According to DFT-HSE06, D022 MoNi3 [I4/mmm] has an elastic constant C13 of 196.2 GPa, an elastic constant C33 of 366.8 GPa, an elastic constant C44 of 144.1 GPa, a ν (Hill average) of 0.325, a vL (polycrystal) of 6.319 km/s and a speed of sound (shear waves, polycrystal) of 3.220 km/s.